Calculated properties

HISS predicts that the (0 1 0) face of Rb₄NiO₄ in C2/m (t_film = 6.3 Å) has a largest local magnetic moment (spin contribution) of 1.186 Bohr magnetons. HSE06 predicts that a Ni-for-Sb substitution (NiSb) (next to 3 Se and 3 Te) in Sb₂Se₂Te in R3m (on 1 of 14 sublattice sites) (remark: doubtful: the moment doesn't fit the electron count, so bands are partly filled on this k-mesh) has a theoretical max. energy gap near EF of 0.679 eV, a theoretical highest occupied to lowest unoccupied eigenvalue gap of 0.000 eV, a total spin moment ms of the cell of 1.256 Bohr magnetons and a largest local magnetic moment (spin contribution) of 1.436 Bohr magnetons. WC predicts that a neutral Si-on-Co antisite defect (SiCo) in Y₂RuCoSi₂ in P4̄m2 (pure-element reservoirs, 24-atom supercell) (remark: doubtful: it includes the strain energy of another functional's geometry) has a formation enthalpy of 1.08 eV. r2SCAN gives the (110) surface of RuCo2Al in Fm-3m (6.1 Å film) a DOS near EF (about ±0.2 eV) of 0.682 states/eV per atom, a near-EF spin polarization of -40.61 % and a largest local magnetic moment (spin contribution) of 1.832 Bohr magnetons. r2SCAN predicts that a neutral P-on-B antisite (next to 2 N) in B4N3P in Amm2 (64-atom cell) has a greatest distance moved by any host atom of 0.369 Å. r2SCAN gives a (100)-cut slab of BaMnFeP₂ (approx. thickness 8 Å, V instead of the outermost Mn) a DOS near EF (about ±0.2 eV) of 0.435 states/eV per atom, a near-EF spin polarization of -10.91 % and a largest local magnetic moment (spin contribution) of 2.855 Bohr magnetons. r²SCAN+rVV10 gives CaSc₄Zn₅ in P4/mmm a DOS near EF (about ±0.2 eV) of 0.693 states/eV per atom. HISS predicts that a Co-for-Zn substitution (CoZn) in Sc₃ZnN₂ in P6₃/mmc (on 1 of 8 sublattice sites) (remark: doubtful) has a total spin moment ms of the cell of 0.055 Bohr magnetons. rVV10 predicts that an isolated sheet of Sr₂SeBr₂ in R3̄m (3 ML) has a valence band maximum below the vacuum level of 6.74 eV. HSE03+SOC gives an isolated sheet of GeTe in P3m1 (1 ML) (remark: doubtful: this k-mesh is coarse for a metal) a valence band maximum below the vacuum level of 5.34 eV. r²SCAN+SOC gives a neutral Y monovacancy (VY) (site 2 of 3) in Y₅RhAu₄ in P4/mmm (supercell of 40 atoms) a DOS near EF (about ±0.4 eV) of 0.582 states/eV per atom. OFR2 predicts that a Se-for-S substitution (SeS) in SO₃ in P2₁/c (on 1 of 8 sublattice sites) has a theoretical max. energy gap near EF of 3.751 eV and a theoretical highest occupied to lowest unoccupied eigenvalue gap of 3.751 eV. r²SCAN+SOC gives the (1 1 0) face of ordered PbS₀.₆Se₀.₄ in C2/m (t_film = 8.0 Å) (remark: doubtful: it includes the strain energy of another functional's geometry) a surface energy σ of 0.33 J/m². r²SCAN+rVV10 gives the (1 0 0) face of Zr₂Ni₂In in Cmmm (t_film = 7.8 Å) a surface energy σ of 2.19 J/m². PBEsol gives the (0 1 0) face of In₃BiSe in P2₁/m (t_film = 8.9 Å) a surface energy σ of 0.33 J/m². r²SCAN+rVV10 gives a neutral B-on-Fe antisite defect (BFe) in Ti₂FeRh₅B₂ in P4/mbm (pure-element reservoirs, 40-atom supercell) (remark: doubtful: it includes the strain energy of another functional's geometry) a formation enthalpy of 0.11 eV. PET-MAD-S 1.6 (machine-learned potential) predicts that HfRe₂ in P6₃/mmc has a heat of formation of -0.45 eV/atom. PBEsol gives Ba3Pd2Cu2 in C2/m a lowest zone-center optical phonon frequency (negative if imaginary) of 53.81 1/cm. PBEsol gives Sc₄Ir₂In in C2/m a DOS near EF (about ±0.4 eV) of 0.606 states/eV per atom. SCAN+rVV10 gives the (1 0 1) face of Ag₂TeI₄ in I4/m (t_film = 11.0 Å) a CBM depth below vacuum of 3.98 eV. PBEsol predicts that the (10-11) surface of CoAs2O6 in P-31m (9.1 Å film) (remark: not the ground state) has a surface energy σ of 0.90 J/m². HISS predicts that the (001) surface of Rb4KF5 in I4/m (11.1 Å film) has a theoretical minimum direct band gap of 7.587 eV. r2SCAN gives a (001) film of Ba4PtP (about 10 Å thick (on the ordered crystal's own axes), with Au for the outermost Pt) a DOS near EF (about ±0.2 eV) of 0.965 states/eV per atom. HSE06+D3(BJ) gives a sheet of ZrTi2SnSe8 in C2/m (1 layer) (remark: doubtful: it includes the strain energy of another functional's geometry) a heat of formation of -0.91 eV/atom. r2SCAN predicts that the (1 0 0) face of Nb₂W₂Mo₃ in C2/m (t_film = 14.9 Å) has an average nearest-neighbor distance ⟨dNN⟩ of 2.700 Å, a slab thickness between the outermost nuclei of 13.96 Å and a shortest interatomic distance d_min of 2.636 Å. HISS predicts that the (0 1 0) face of LaNiO₃ in C2/c (t_film = 8.2 Å) has a net magnetic moment μ of 0.20 μ_B/atom. PBEsol predicts that LaPd₄Sn₂ in P4₂/mnm has a C33 of 191.1 GPa, a C44 of 53.12 GPa, a Poisson's ratio νH in the Hill approximation of 0.363, a polycrystalline longitudinal elastic wave velocity vl of 4.240 km s⁻¹, a polycrystalline shear wave velocity of 1.964 km s⁻¹ and a Debye temperature (elastic) of 245.4 K. SevenNet-l3i5 (machine-learned potential) gives MnVSb₂O₈ in Cmmm an average volume per atom of 11.7 Å3/atom. r²SCAN+SOC predicts that the (101̄0) face of ScPd₆Sn₂ in P6̄2m (t_film = 12.9 Å) has an electron work function of 4.67 eV. HSE06 predicts that the (112̄0) face of TiRhGe in P6₃/mmc (t_film = 8.6 Å) has a DOS near EF (about ±0.2 eV) of 0.535 states/eV per atom. PBEsol gives the (0 1 0) face of Hf₄CN in Cmmm (t_film = 11.3 Å) a surface energy σ of 2.34 J/m². r2SCAN gives a neutral Mn-on-Pd antisite defect (MnPd) in MnPdO₄ in P2₁/c (pure-element reservoirs, 36-atom supercell) a formation enthalpy of -4.71 eV.